formula, symmetry, system, functional, remark, result
NiAl, Pm-3m, "in uniaxial strain normal to (110), lateral lattice held", DFT (r2SCAN), -, strain energy at 1.2% tensile strain 1.6 meV/atom; strain energy at 3% tensile strain 10.0 meV/atom; strain energy at 6% tensile strain 37.3 meV/atom; strain energy at 9% tensile strain 78.4 meV/atom
"Ge(100)-(2×1) with two H atoms per dimer, one at each end", -, "surface Ge atom (bonded to H and 2 Ge, and to F of the adsorbate; 0.1 Å above the adsorbate-free surface's top heavy atom; one of 2 alike) beside reacted XeF2 (split into Xe (with no bond to the surface) and 2 × F (on Ge)), at a coverage of 0.78/nm²", PBEsol ΔSCF on r²SCAN+rVV10 geometries, "its lab check passed, but had no case like this; a 3p hole stands in for the 3d one; other products may be lower", "Ge 3d5/2 core-level binding energy (CLBE, from the surface's pre-adsorption vacuum level, aligned to one measured peak) 34.48 eV; binding energy offset of the germanium 3d5/2 photoemission peak from the substrate's own peak 0.78 eV"
β-ZrF4(100) carrying one extra ZrF4 formula unit, -, "reaction Zr(HCOO)3* + F* + HCOOH(g) → Zr(HCOO)4* + HF(g) at the added Zr atom (originally bonded to 6 F), A = 1.54 nm² per surface cell", rev-vdW-DF2//r²SCAN+rVV10, not checked against measurements, reaction energy of the ligand's uptake 0.16 eV
RuSi, Pm-3m, "in biaxial tension in (100), equal strains in the plane, free along its normal", DFT (r2SCAN), -, initial slope of the equibiaxial stress–strain curve 610 GPa
V_O close to the interface in SiO2/Si(001) model 3, -, "5.7 Å into the amorphous SiO2 from interface 1, total charge 0, reaction: Si-Si + H2O → Si-OH + H-Si", RPBE, one path at one site in one model; not checked against measurements, ΔE‡ (forward) 1.91 eV; reverse energy barrier 2.89 eV; reaction energy ΔEr (EFS − EIS) -0.97 eV
Zn on Ru's site in amorphous Ru50Ti50, -, mean over sites, RPBE on r²SCAN geometries, not checked against measurements; a learned potential made the glass, substitution energy relative to bulk Zn and bulk Ru 0.21 eV
the reactant complex of the gas-phase reaction MoCp2 + Si(NH2)(OSiH3)3 → MoH(NHSi(OSiH3)3)Cp2, -, triplet; second reactant: a molecular model of an amino group on oxide; surface modeled: silicon oxynitride, ωB97X-D3(BJ), -, hydrogen–nitrogen distance for the bond that the reaction cleaves 1.01 Å; Mayer bond order (MBO) of the H–N bond cleaved during the reaction 0.90; Mo–H distance (bond formed in the reaction) 2.91 Å; Mayer bond order (MBO) of the Mo–H bond created during the reaction 0.05; Mo–N distance (bond formed in the reaction) 3.88 Å; Mayer bond order (MBO) of the Mo–N bond created during the reaction 0.00
amorphous In-Ga-O with In:Ga = 2:1, -, "O atom (bonded to 4 In; 2.91 Å from the defect) at interstitial H (charge -1; as H on metal; nearest metals In at 1.8 Å, In at 2.3 Å, Ga at 2.5 Å, In at 3.2 Å and Ga at 3.5 Å)", DFT (r2SCAN), such values missed their lab check; a learned potential made the glass; usually not the lowest form at this charge, C_Q(¹⁷O) -1.25 MHz; asymmetry ηQ of the quadrupole coupling tensor 0.41